DFT results

Within PBEsol ΔSCF on r2SCAN geometries, oxygen at an interstitial site (Oᵢ) in 4H-SiC in P6₃mc, hexagonal (4H polytype, charge 0, on the C site with 4 Si at 1.88 to 1.90 Å, atom: O with 1 C at 1.41 Å and 2 Si at 1.59 to 2.00 Å, part of the defect) (remark: such values missed their lab check) is found to have an O 1s XPS chemical shift vs. O on the C site (q = +2) of -2.01 eV. Within LAK on r2SCAN geometries, an O atom (bonded to 4 In at 2.14 to 2.63 Å) in amorphous 4:1:1 indium-gallium-zinc oxide (quenched sample no. 2, free of defects) (remark: such values missed their lab check; a learned potential made the glass) is found to have an electric quadrupole coupling constant C_Q of the O-17 nucleus of -1.41 MHz. Cr migration by the vacancy mechanism in Al3Sc in Pm-3m (on Al's site, paired with a vacancy of Al) was studied in optB86b-vdW on r2SCAN geometries (remark: not checked against measurements), where its solute–vacancy binding energy (positive = attractive) equals -0.06 eV. An O atom (bonded to 1 In, 1 Ga and 1 Zn; 3.74 Å from the defect) (the lower in shift of 2 such) at an O vacancy holding one H (charge +1; as H on metal; the missing O was bonded to 1 Ga and 2 Zn; nearest metals Ga at 1.9 Å, Zn at 2.1 Å, Zn at 2.2 Å, Zn at 3.0 Å and Ga at 3.0 Å) in low-density a-InGaZnO₄ (ρ = 5.24 g/cm³) was studied in r2SCAN (remark: not checked against measurements; a learned potential made the glass; includes a lasting rearrangement of the glass; without the cell's charged background, about 0.2 eV higher per unit of positive charge; with the core hole its sign may differ), where its initial-state ΔBE(O 1s) vs. the O mean in the defect-free film equals 0.18 eV and its initial-state O 1s core-level binding energy shift relative to the same atom in the defect-free structure equals 0.42 eV. Within ωB97M-V//PBE0-D3(BJ), the gas-phase reaction SBr2 → SBr + Br (remark: not checked against measurements) is found to have a ΔH_diss(298 K) of the bond of 196.9 kJ/mol, a Gibbs free energy of reaction at 298 K and 1 bar of 162 kJ/mol, a Gibbs free energy of reaction at 500 K and 1 bar of 138 kJ/mol and a Gibbs free energy of reaction at 700 K and 1 bar of 114 kJ/mol. Within RPBE//rev-vdW-DF2, the decomposition of surface-bound AlCl₂ to surface-bound AlCl and chlorine adatom on Ir(111) (remark: this method puts whole depositions too far uphill) is found to have a reaction energy relative to isolated adsorbed species, without coadsorbate interactions of 0.18 eV. the gas-phase reaction Te(NMe2) → Te + NMe2 was studied in ωB97M(2)//PBE0-D3(BJ) (remark: not checked against measurements; spin-orbit coupling is treated only roughly), where its ΔH_diss(298 K) of the bond equals 195.2 kJ/mol. A surface O atom (bonded to H, and to O of the adsorbate; accepting an H bond from O, donating an H bond to O; 0.1 Å above the adsorbate-free surface's top heavy atom) beside reacted atomic O (turned into HO2 (with OH from the slab, on Si)) on α-cristobalite SiO₂(101) surface with 4.9 single silanol groups per nm² (adsorption density 0.61 nm⁻²) was studied in HSE06 ΔSCF on r2SCAN+rVV10 geometries (remark: its lab check passed, but had no case like this; other products may be lower; less sure, as electrons probably drifted into a level that the hole pulls down), where its O 1s BE (vs. E_vac of the adsorbate-free surface, one-point calibration to experiment) equals 539.77 eV and its oxygen 1s core-electron binding energy shift (ΔCEBE) from the same level in the substrate equals 1.82 eV. The initial uptake of MoO2Cl2 after the inhibitor (dimethylamino)trimethylsilane (100 Pa; a full layer wherever it stays) on bare Mo(110) surface relative to amorphous InGaZnO₄ with 6.9 OH nm⁻² (P_prec = 10 Pa) was studied in transition-state theory on r2SCAN+rVV10 (no better than guessing on published processes) (remark: this method missed its lab check on sticking probabilities; first steps on ideal surfaces, not a film's selectivity; one patch of a glass that a learned potential made; the slab has a lower form; this approach missed its lab check on selectivity; uptake on InGaZnO4 may be too low; uptake on Mo(110) may be too high), where its decadic logarithm of the uptake rate ratio r(Mo(110))/r(InGaZnO₄) at 250 °C equals 23.9 and its decadic logarithm of the uptake rate ratio r(Mo(110))/r(InGaZnO₄) at 400 °C equals 19.9. Within r2SCAN+rVV10, the reaction N (adatom) + As (top layer) → N (top layer) + As (adatom) (an adatom's exchange into the top layer) on clean (110) surface of GaAs (A = 1.35 nm² per surface cell) (remark: not checked against measurements) is found to have an activation energy from an intermediate of 1.39 eV and an Ea,rev of 1.50 eV. CHCCHC adsorbed on Ni(111) was studied in rev-vdW-DF2 (remark: this method missed its lab check), where its reaction energy of formation from gaseous CH₄ and gaseous H₂ equals 4.85 eV. Vacancy-assisted diffusion of substitutional indium on rhodium sites in face-centered cubic Rh (path: the lowest for long-range travel) was studied in RPBE (remark: the same calculation in PBEsol missed its lab check), where its ΔVm (> 0 if the migration barrier rises under compression) equals 3.1 Å^3, its lowest slope of migration energy vs. tensile biaxial strain in the (111) plane among hop orientations equals -87 meV/%, its rate of change of the diffusion barrier with equibiaxial tensile strain in the (111) plane, highest value over orientations equals -51 meV/%, its lower limit over orientations of the slope of hopping barrier versus tensile strain, uniaxial loading along [100] equals -126 meV/% and its upper limit over orientations of the slope of hopping barrier versus tensile strain, uniaxial loading along [100] equals 50 meV/%.